Calculated properties

Calculations on Sr2AsBr [#166] with DFT-r2SCAN yield a net magnetic moment of 0.00 μB/atom.
With DFT-r2SCAN, we obtain for the (101) surface of ZrTa3C4 [C2/m] a surface energy of 1.75 J/m2.
With vdW-DF-cx, we obtain for CdI2-type RhTe2 a net magnetic moment of 0.00 μB/atom.
With the study of doping limits (r2SCAN, against HSE06's band edges), we obtain for Lu6Ge4O17 [#13] a n-type doping limit below the conduction-band bottom of 1.17 eV and a p-type doping limit above the valence-band top of 0.99 eV.
Calculations on Ta7S12 [#12] with r2SCAN+D4 yield a barrier to sliding of 1.69 meV/Å² and a barrier to sliding, at the harder gap if there are two of 1.69 meV/Å².
With DFT-r2SCAN, we obtain for Pd3S4 (0001) [#166] (slab: large) an adsorption energy of OOH by r2SCAN of 4.238 eV.
Calculations on Mn3Co4Ga [#44] with DFT-r2SCAN yield a largest atomic moment of 3.47 μB, a magnetisation of 1.19 T, a size of the spin polarisation at Fermi level of 20 % and a lead of parallel spins over the best other order of -15 meV per magnetic atom.
With r2SCAN+rVV10, we obtain for LiPbI3 (001) [#11] a surface energy of 0.10 J/m2.
Calculations on NZP-type RbZr2(AsO4)3 with DFT-r2SCAN yield an electronic permittivity by r2SCAN of 3.03.
With r2SCAN+rVV10, we obtain for PuTe3 [#63] an exfoliation energy of 22.83 meV/Å².
With r2SCAN+rVV10, we obtain for Ba3NiO4 (01-15) [#167] (remark: perhaps lowered by a distortion) a surface energy of 0.90 J/m2.
As measured, Sr(NO3)2 (Pa-3) has an electronic permittivity of 2.46. With DFT-r2SCAN, we obtain for Sr(NO3)2 [#205] an electronic permittivity by r2SCAN of 2.47.
With HSEsol, we obtain for SrMg7Hg8Zn16Se32 [P-42m] a formation energy of -0.85 eV/atom.
With r2SCAN+rVV10, we obtain for Sc6O [P-31m] a largest atomic moment of 0.18 μB, a magnetisation of 0.00 T, a size of the spin polarisation at Fermi level of 0.00 % and a lead of parallel spins over the best other order of -5 meV per magnetic atom.
With r2SCAN+rVV10, we obtain for Tl2Te5O13 [#2] a shear modulus of 25 GPa and a Young's modulus of 64 GPa.
Calculations on Co24Pt5 [#217] with DFT-r2SCAN yield a bulk modulus of 223 GPa.